Computed values

gas-phase dissociation MoCl(OEt)⁻ → MoCl⁻ + OEt | ωB97M-V//ωB97X-D3(BJ) (remark: not checked against measurements; a ground state's spin is unsure; a structure keeps a stray imaginary mode) | ΔE of dissociation at 0 K 3.79 eV
the gas-phase dissociation GaH2(NHMe)⁺ → GaH(NHMe)⁺ + H | ωB97M-V//ωB97X-D3(BJ) (remark: not checked against measurements) | ΔE of dissociation at 0 K 1.73 eV